Calculated properties

ScGaO3 (R32) | GGA-PBE (remark: doubtful: it includes the strain energy of another functional's geometry) | formation energy -2.62 eV/atom
Ti2NbCN2 (Immm), Mo substituting for Ti (MoTi), Mo doping level: 25% | TPSS | density of states within about 0.4 eV of the Fermi level 0.390 states/eV per atom
ordered GeS0.5Te0.5 (010) (Cm), slab thickness = 8.1 Å | PET-OMat-S (machine-learned potential) | surface energy 0.21 J/m2
ZrB2 (zirconium boride), film, in (11-20) orientation,, thickness ≈ 9 Å, Hf substituted for the outermost Zr | LDA | work function 4.52 eV
2H-gallium monophosphide (10-10), slab thickness = 10.0 Å | GGA-PBEsol | electron affinity 3.89 eV [experiment: GaP (F-43m): electron affinity 4 eV (300 K)]
ordered Sn0.5Si0.5O2 (010) (Cmmm), slab thickness = 12.8 Å | SCAN | ionization potential 7.57 eV
Cr3Si-type triniobium aluminide, In substituting for Al (InAl), 1 out of 8 | GGA-PBE | density of states within about 0.4 eV of the Fermi level 1.253 states/eV per atom
TlYS2 (R-3m), neutral Y-on-Tl antisite (YTl), relative to the pure elements, supercell of 28 atoms | LDA (remark: doubtful: it includes the strain energy of another functional's geometry) | formation energy -0.27 eV
Al5Ga3Te4Se4, sheet | PBE0@PBE | calculated band gap 2.64 eV
Mg3Zn2HgO6 (C2), (100) surface, 4.9 Å film | GGA-PBEsol | electron affinity 4.31 eV
Hf2TiS6 (C2/m) | vdW-DF-cx | calculated band gap 0.46 eV
ordered Mg0.5Hg0.5Se0.5Te0.5 (P3m1) | GGA-PBEsol | lattice constant a 4.448 Å | lattice constant c 7.214 Å
HfZr3C3N (Amm2) | GGA-PBE | formation energy -1.19 eV/atom
HfSnO4 (P21/m), (010) surface, 5.2 Å film | GGA-PBEsol | ionization potential 6.20 eV
BaSr2Ti3O9 (P-3m1), neutral Ti vacancy (VTi) (site 1 of 2), 30 atoms/cell | GGA-PBEsol | net spin moment of the cell 4 μB | largest spin moment on one atom 0.522 μB
ordered Sb2Se1.5S1.5 (P2/m), ultrathin sheet, 1-layer-thick film | PBE+D3(BJ) | formation energy -0.24 eV/atom
ordered Sn0.25Ge0.25Si0.5O2 (Immm) | vdW-DF | volume 10.0 Å³/atom
Al2Ir (P4/mmm) | GGA-PBE | density of states within about 0.4 eV of the Fermi level 0.322 states/eV per atom
MnFeCo2 (Immm) | GGA-PBE | calculated band gap 0.00 eV
ordered Cs0.8Rb0.2F (010) (C2/m), slab thickness = 6.4 Å | GGA-PBE | surface energy 0.27 J/m2
YRu2Si2 (I4/mmm), (100) surface, 4.1 Å film | r²SCAN | density of states within about 0.2 eV of the Fermi level 0.921 states/eV per atom
α-NaFeO2-type potassium bismuth disulfide (11-20), slab thickness = 10.2 Å | GGA-PBEsol | electron affinity 3.21 eV
ordered Hf0.5Zr0.5O2 (100) (I-4m2), slab thickness = 8.0 Å | GGA-PBEsol | mean distance to the nearest neighbour 1.989 Å | distance between the film's outermost nuclei 6.237 Å | shortest distance between two atoms 1.931 Å
ordered K0.5Na0.5Ta0.5Nb0.5O3 (Pmmm) | r²SCAN | volume 12.7 Å³/atom
NbSeSBr2 (P-1) | PET-OMat-S+D3(BJ) (machine-learned potential) | formation energy -0.98 eV/atom
HfZrCN (R3m) | GGA-PBEsol | lattice constant a 3.245 Å | lattice constant c 31.75 Å
rutile MgF2 (P42/mnm), (101) surface, 5.2 Å film | GGA-PBE | electron affinity 2.50 eV
TiCo6Si3Ge3 (P3m1) | LDA (remark: doubtful: it includes the strain energy of another functional's geometry) | energy of mixing from TiCo6Ge6 and TiCo6Si6 in the P6/mmm structure 14.07 meV/atom
NiGe (nickel monogermanide) (Pmmn), (010) surface plane, slab thickness = 10.1 Å | GGA-PBEsol | density of states within about 0.2 eV of the Fermi level 0.412 states/eV per atom
alpha-calcium dihydride (100), slab thickness = 5.9 Å | GGA-PBE | distance between the film's outermost nuclei 4.984 Å | shortest distance between two atoms 2.181 Å
Sb4SeTe5 (C2/m), Pb substituting for Sb (next to 3 Se and 3 Te), 1 in 12 | PBE+D3(BJ) | substitution energy -0.19 eV
TiVCo2Si2 (Pmn21), neutral Ti-on-vanadium antisite (Ti(V)), 24 atoms/cell | r²SCAN | density of states within about 0.4 eV of the Fermi level 0.687 states/eV per atom